Task: estimate the GGA-PBEsol result for a neutral Mg vacancy (site 1 of 3) in MgZnO2 in Cm (24-atom cell, from the pure elements).
Answer: formation enthalpy 8.31 eV

Q: What does GGA-PBEsol give for a neutral H interstitial defect (Hᵢ) in Ge₁₃Si₃ in No. 8 (Ge-rich environment, 32 atoms per supercell)?
A: The formation enthalpy is 0.96 eV.

Q: What does SevenNet-l3i5 (machine-learned potential) give for a neutral Li-site vacancy (VLi) (site 2 of 2) in lithium thiophosphate (Li₃PS₄) in No. 121 (32 atoms per supercell, pure elements as reference)?
A: The formation enthalpy is 2.61 eV.

Task: estimate the PW91 result for a neutral Cs-site vacancy (VCs) in cubic CsO₄Cl in No. 216 (24 atoms per supercell, pure elements as reference) (remark: doubtful: it includes the strain energy of another functional's geometry).
Answer: formation enthalpy 5.84 eV